Simulation summary

CsP5 (Pmc21, #26)
functional: G0W0@r2SCAN (with r2SCAN's spin-orbit coupling added)
theoretical least direct gap by G0W0 with spin-orbit coupling: 2.38 eV
theoretical excess of the least direct gap over the band gap by G0W0 with spin-orbit coupling: 0.00 eV

Ba3CaNb2O9 (P-3m1)
functional: G0W0@r2SCAN (with r2SCAN's spin-orbit coupling added)
theoretical least direct gap by G0W0 with spin-orbit coupling: 4.83 eV
theoretical excess of the least direct gap over the band gap by G0W0 with spin-orbit coupling: 0.10 eV

galena (PbS) (Fm-3m, #225)
functional: G0W0@r2SCAN (with r2SCAN's spin-orbit coupling added)
theoretical least direct gap by G0W0 with spin-orbit coupling: 0.42 eV
theoretical excess of the least direct gap over the band gap by G0W0 with spin-orbit coupling: 0.00 eV

Ga2Te3 (Cc, #9)
functional: G0W0@r2SCAN (with r2SCAN's spin-orbit coupling added)
theoretical least direct gap by G0W0 with spin-orbit coupling: 1.61 eV
theoretical excess of the least direct gap over the band gap by G0W0 with spin-orbit coupling: 0.17 eV

GaBiO3 (R3c, #161)
functional: G0W0@r2SCAN (with r2SCAN's spin-orbit coupling added)
theoretical least direct gap by G0W0 with spin-orbit coupling: 4.30 eV
theoretical excess of the least direct gap over the band gap by G0W0 with spin-orbit coupling: 0.28 eV

TiAgLaO4 (P4/nmm, #129)
functional: G0W0@r2SCAN (with r2SCAN's spin-orbit coupling added)
theoretical least direct gap by G0W0 with spin-orbit coupling: 3.54 eV
theoretical excess of the least direct gap over the band gap by G0W0 with spin-orbit coupling: 0.38 eV

BiAlSe3 (Cmc21)
functional: G0W0@r2SCAN (with r2SCAN's spin-orbit coupling added)
theoretical least direct gap by G0W0 with spin-orbit coupling: 2.12 eV
theoretical excess of the least direct gap over the band gap by G0W0 with spin-orbit coupling: 0.20 eV

RbGeI3 (Pm-3m, #221)
functional: G0W0@r2SCAN (with r2SCAN's spin-orbit coupling added)
theoretical least direct gap by G0W0 with spin-orbit coupling: 0.65 eV
theoretical excess of the least direct gap over the band gap by G0W0 with spin-orbit coupling: 0.00 eV

CaBaGe (Pnma, #62)
functional: G0W0@r2SCAN (with r2SCAN's spin-orbit coupling added)
theoretical least direct gap by G0W0 with spin-orbit coupling: 0.75 eV
theoretical excess of the least direct gap over the band gap by G0W0 with spin-orbit coupling: 0.00 eV

O3-NaScO2 (R-3m)
functional: G0W0@r2SCAN
theoretical least direct gap by G0W0 with spin-orbit coupling: 7.61 eV
theoretical excess of the least direct gap over the band gap by G0W0 with spin-orbit coupling: 0.70 eV

MgHgO2 (R-3m)
functional: G0W0@r2SCAN (with r2SCAN's spin-orbit coupling added)
theoretical least direct gap by G0W0 with spin-orbit coupling: 4.00 eV
theoretical excess of the least direct gap over the band gap by G0W0 with spin-orbit coupling: 0.55 eV

brizziite (NaSbO3)
functional: G0W0@r2SCAN (with r2SCAN's spin-orbit coupling added)
theoretical least direct gap by G0W0 with spin-orbit coupling: 5.89 eV
theoretical excess of the least direct gap over the band gap by G0W0 with spin-orbit coupling: 0.18 eV

alpha-AgSbS2 (C2/c)
functional: G0W0@r2SCAN (with r2SCAN's spin-orbit coupling added)
theoretical least direct gap by G0W0 with spin-orbit coupling: 2.13 eV
theoretical excess of the least direct gap over the band gap by G0W0 with spin-orbit coupling: 0.13 eV

ZnCd2Te3 (Cc, #9)
functional: G0W0@r2SCAN (with r2SCAN's spin-orbit coupling added)
theoretical least direct gap by G0W0 with spin-orbit coupling: 1.74 eV
theoretical excess of the least direct gap over the band gap by G0W0 with spin-orbit coupling: 0.00 eV

AgZn2AlSe4 (I-4)
functional: G0W0@r2SCAN (with r2SCAN's spin-orbit coupling added)
theoretical least direct gap by G0W0 with spin-orbit coupling: 2.26 eV
theoretical excess of the least direct gap over the band gap by G0W0 with spin-orbit coupling: 0.00 eV

SnTi3O8 (Immm, #71)
functional: G0W0@r2SCAN (with r2SCAN's spin-orbit coupling added)
theoretical least direct gap by G0W0 with spin-orbit coupling: 3.46 eV
theoretical excess of the least direct gap over the band gap by G0W0 with spin-orbit coupling: 0.00 eV

SnHgAg2Se2S2 (P1, #1)
functional: G0W0@r2SCAN (with r2SCAN's spin-orbit coupling added)
theoretical least direct gap by G0W0 with spin-orbit coupling: 0.98 eV
theoretical excess of the least direct gap over the band gap by G0W0 with spin-orbit coupling: 0.00 eV

MgBaO2 (P3121, #152)
functional: G0W0@r2SCAN (with r2SCAN's spin-orbit coupling added)
theoretical least direct gap by G0W0 with spin-orbit coupling: 5.56 eV
theoretical excess of the least direct gap over the band gap by G0W0 with spin-orbit coupling: 0.10 eV

Ag2HgSiTeSe3 (Cm)
functional: G0W0@r2SCAN (with r2SCAN's spin-orbit coupling added)
theoretical least direct gap by G0W0 with spin-orbit coupling: 0.86 eV
theoretical excess of the least direct gap over the band gap by G0W0 with spin-orbit coupling: 0.00 eV

La2SrSe4 (I-42d, #122)
functional: G0W0@r2SCAN (with r2SCAN's spin-orbit coupling added)
theoretical least direct gap by G0W0 with spin-orbit coupling: 3.06 eV
theoretical excess of the least direct gap over the band gap by G0W0 with spin-orbit coupling: 0.00 eV

AuO (C2/m, #12)
functional: G0W0@r2SCAN (with r2SCAN's spin-orbit coupling added)
theoretical least direct gap by G0W0 with spin-orbit coupling: 1.20 eV
theoretical excess of the least direct gap over the band gap by G0W0 with spin-orbit coupling: 0.46 eV

ZrGe2O6 (P-31m)
functional: G0W0@r2SCAN (with r2SCAN's spin-orbit coupling added)
theoretical least direct gap by G0W0 with spin-orbit coupling: 6.11 eV
theoretical excess of the least direct gap over the band gap by G0W0 with spin-orbit coupling: 0.23 eV

In2ZnGeN4 (I-42m, #121)
functional: G0W0@r2SCAN (with r2SCAN's spin-orbit coupling added)
theoretical least direct gap by G0W0 with spin-orbit coupling: 1.52 eV
theoretical excess of the least direct gap over the band gap by G0W0 with spin-orbit coupling: 0.00 eV

PdSnSe3 (C2/m)
functional: G0W0@r2SCAN (with r2SCAN's spin-orbit coupling added)
theoretical least direct gap by G0W0 with spin-orbit coupling: 1.77 eV
theoretical excess of the least direct gap over the band gap by G0W0 with spin-orbit coupling: 0.23 eV